Crystal & Space group & Case & Method & Remark & Result \\
\hline
PdSeS & Pca2_1 & (100)-oriented surface, t_film = 8.7 Å & PBEsol & - & mean distance to the nearest neighbour 2.267 Å; distance between the film's outermost nuclei 7.446 Å; shortest distance between two atoms 2.204 Å \\
SrBr2 & Pnma & neutral Br-on-Sr antisite, 24-atom cell & PBE & - & mean outward shift of the defect site's first shell of neighbours 0.092 Å; largest shift of a host atom 0.411 Å \\
YScAlN3 & P3m1 & (11-20)-oriented surface, t_film = 4.8 Å & PBE & - & surface energy 2.3 J/m2 \\
TaNbCN & Pm & O(C) defect (next to 2 Nb and 4 Ta), doped with 12.5% oxygen & PBEsol & - & lattice constant a 5.137 Å; lattice constant b 2.857 Å; lattice constant c 5.942 Å; mean distance from the doped site to its 6 nearest neighbours 2.257 Å; change in volume per atom -0.330 % \\
InGaAlN3 & P3m1 & Ge substituting for N (next to 1 Ga and 3 In), 1 in 18 & HSE06+D3(BJ) & doubtful & net spin moment of the cell 0.005 μB; largest spin moment on one atom 0.002 μB \\
ordered ZnSe0.6Te0.4 & Imm2 & (100)-oriented surface, t_film = 6.2 Å & PET-MAD-S 1.6 (machine-learned potential) & - & surface energy 0.4 J/m2 \\
ordered Hf0.8Zr0.2N & Immm & (010)-oriented surface, t_film = 9.1 Å & PBE & - & work function 2.2 eV \\
HfPtS2Se2 & Pm & 2D sheet, 2 monolayers & LDA+SOC & doubtful & electron affinity 5.1 eV \\
pyrite-type cobalt ditelluride & - & - & r²SCAN & - & density of states within about 0.4 eV of the Fermi level 0.694 states/eV per atom \\
HfSn2S4Se2 & Cm & - & PBE+D3(BJ) & - & energy of formation -0.8 eV/atom \\
GaBN2 & P3m1 & (11-20)-oriented surface, t_film = 7.2 Å & LDA & doubtful: it includes the strain energy of another functional's geometry & surface energy 0.8 J/m2 \\
Bi3SbSeTe5 & Pm & sheet, 1 layer & HSE06@PBE & - & calculated smallest direct gap 1.673 eV \\